DFT results

With r²SCAN on r²SCAN+rVV10 geometries, we obtain for a C atom (in C6H17HfN2Se; bonded to 3 H and N; one of 2 alike) of the adsorbed product of the step O-Hf(NEtMe)3* + H2Se → O-Hf(NEtMe)2(SeH)* + HNEtMe (earlier: Hf(NEtMe)4 binds at O-H and loses NEtMe as HNEtMe) on SiO$_2$(101) (α-cristobalite, single SiOH: 4.9 nm⁻²) (coverage 0.61 per nm²) (remark: the product may have lower forms) a Bader charge of C (ground state) of 0.45 e, a Bader charge of C (with the core hole, counting its charge) of -0.75 e, an adsorbate's gain of Bader electrons with the core hole (which overstates the charge transfer) of 0.09 and a range of the initial-state C 1s shifts over the like atoms (highest less lowest) of 0.26 eV.